Computed values

With GGA-PBEsol, we obtain for CoNiCuSn2 [P3m1] (-2% biaxial strain in the (11-20) plane) a min. optical phonon freq. at Γ (imag. as negative) of 104.2 cm⁻¹.

With PET-MAD-S 1.6 (machine-learned potential), we obtain for NaBaTeF [P4/nmm] a min. optical phonon freq. at Γ (imag. as negative) of 60.27 cm⁻¹.